Task: estimate the r²SCAN result for an IrScBa2O3(010) slab (#63).
Answer: surface energy σ 0.60 J/m2

Q: What does r²SCAN give for a Nb5N8(041) slab (#35)?
A: The surface energy σ is 1.22 J/m2.

Q: What does r2SCAN+rVV10 give for the (11-1) surface of CaAg2SnO4 (C2/c)?
A: The surface energy σ is 0.94 J/m2.

Q: What does r2SCAN+rVV10 give for an AlSr3LiSb2Se2(10-2) slab (#10)?
A: The surface energy σ is 0.61 J/m2.

Task: estimate the r²SCAN result for a Be2SmSi2(103) slab (#139).
Answer: surface energy σ 0.81 J/m2

Task: estimate the r²SCAN result for the (121) surface of MgGa2SiP4 (I-4).
Answer: surface energy σ 0.93 J/m2

Q: What does r2SCAN+rVV10 give for an In8As7PS32(100) slab (#81)?
A: The surface energy σ is 0.39 J/m2.

Task: estimate the r2SCAN+U result for a Fe2CaBaO5(101) slab (#123) (another cut) (remark: may be polar).
Answer: surface energy σ 1.34 J/m2

Q: What does r2SCAN+rVV10 give for the (001) surface of Er3O3SeCl (P4/nmm)?
A: The surface energy σ is 0.27 J/m2.

Q: What does r²SCAN give for an In7Pd16Lu6(111) slab (#225)?
A: The surface energy σ is 1.21 J/m2.

Task: estimate the r²SCAN result for a TaBiCa2O6(11-20) slab (#146).
Answer: surface energy σ 1.06 J/m2

Task: estimate the r²SCAN result for a Ba3LiSiTe4I3(11-21) slab (#173) (remark: perhaps lowered by a distortion).
Answer: surface energy σ 0.31 J/m2

Task: estimate the r²SCAN result for the (0001) surface of Ti9Be4C9 (R-3m).
Answer: surface energy σ 2.46 J/m2

Task: estimate the r²SCAN result for a Cr3Se4(100) slab (#227).
Answer: surface energy σ 0.60 J/m2

Q: What does r²SCAN give for the (10-11) surface plane of Nb2O3 (diniobium trioxide) (#148)?
A: The surface energy σ is 0.93 J/m2.

Q: What does r2SCAN+U give for a Ti3La2Cs2O10(001) slab (#139)?
A: The surface energy σ is 0.07 J/m2.